compound & space group & case & method & remark & result \\
\hline
Al$_{3}$PAsSb & C222 & -1% uniaxial deformation along [010] & PET-OMat-S (machine-learned potential) & - & energy relative to the unstrained cell 0.533 meV/atom; uniaxial stress, positive in tension -0.649 GPa \\
ordered In$_{0.6}$Al$_{0.4}$P$_{0.6}$As$_{0.4}$ & R3m & P = 6 GPa & PBE0 & without LO-TO splitting & highest zone-center phonon 480 cm-1 \\
Ca$_{6}$HfS$_{8}$ & Fm-3m & - & r2SCAN & - & lattice constant a 11.30 Å; density 3.111 g/cm³; mean distance to the nearest neighbour 2.710 Å \\
ordered In$_{0.6}$Ga$_{0.4}$As & R3m & under biaxial strain of +3% in the (0001) plane, other dimensions fixed & r2SCAN & doubtful: the gap is so narrow that the bands may be crossed or inverted & calculated smallest direct gap 0.113 eV \\
MgZn$_{5}$S$_{2}$Te$_{4}$ & Cm & - & PBEsol & - & bulk modulus 54 GPa \\
MgYZn2Ga & I-4m2 & - & OFR2 & - & density of states within about 0.2 eV of the Fermi level 0.419 states/eV per atom \\
MoNbAl$_{2}$ & P4/mmm & - & r2SCAN & - & density of states within about 0.2 eV of the Fermi level 0.608 states/eV per atom; mean Fermi velocity 5.787 10⁵ m/s \\
MgS & P4$_{2}$/mnm & under biaxial strain of +2% in the (110) plane, other dimensions fixed & PET-MAD-S 1.6+D3(BJ) (machine-learned potential) & - & energy relative to the unstrained cell 7.494 meV/atom; mean in-plane stress, positive in tension 2.495 GPa \\
LiVTe$_{2}$ & P6$_{3}$/mmc & - & HSE06 & - & lattice constant a 3.650 Å; lattice constant c 14.61 Å; density 6.172 g/cm³; mean distance to the nearest neighbour 2.737 Å; shortest distance from Te to its first shell of neighbours 2.684 Å; longest distance from Te to its first shell of neighbours 2.898 Å \\
ordered Mo$_{0.25}$W$_{0.75}$Te$_{2}$ & P-6m2 & - & rVV10 & - & highest zone-centre vibration of the computed cell 258.3 cm⁻¹; energy of mixing from MoTe2 and WTe2 in the P-6m2 structure -1.034 meV/atom \\
ordered Ba$_{0.75}$Ca$_{0.25}$AgSn & C2 & - & r2SCAN & - & mean distance from Ba to its 12 nearest neighbours 3.561 Å; mean distance from Ca to its 12 nearest neighbours 3.483 Å \\
YPdHgGe$_{2}$ & F222 & - & HSE06 & - & density of states within about 0.4 eV of the Fermi level 0.204 states/eV per atom \\